Calculated properties

Compound & Space group & lab value & Functional & Result \\
\hline
strontium disulfide (SrS2) & I4/mcm, #140 & - & r2SCAN+rVV10 & density 3.55 g/cm³; energy above competing phases 3 meV/atom; cohesive energy 4.34 eV/atom \\
CuAu-type copper indium sulfide & - & CuInS2 (chalcopyrite, I-42d): density = 4.75 g/cm³ & r²SCAN & density 4.75 g/cm³; energy above competing phases -42 meV/atom; cohesive energy 3.68 eV/atom \\
Ba2Tl3Sn & Cm, #8 & - & r²SCAN & density 8.06 g/cm³; energy above competing phases 31 meV/atom; cohesive energy 2.80 eV/atom; states at Fermi level 0.51 per eV per atom \\
RbMoSbO6 & Ima2, #46 & - & r²SCAN & density 4.81 g/cm³; energy above competing phases -22 meV/atom; cohesive energy 4.85 eV/atom \\
Zr6ZnSb2 & P-62m & - & r²SCAN & density 7.20 g/cm³; energy above competing phases -21 meV/atom; cohesive energy 5.14 eV/atom; states at Fermi level 0.45 per eV per atom \\
HoFeC2 & Amm2 & - & GGA-PBEsol & density 8.77 g/cm³; energy above competing phases 22 meV/atom; states at Fermi level 0.55 per eV per atom \\
Y2BC2 & I4/mmm, #139 & - & r²SCAN & density 4.88 g/cm³; energy above competing phases 1 meV/atom; cohesive energy 6.53 eV/atom; states at Fermi level 0.46 per eV per atom \\
MgCdSi2P4 & I-4, #82 & - & r2SCAN+rVV10 & density 3.15 g/cm³; energy above competing phases -2 meV/atom; cohesive energy 3.77 eV/atom \\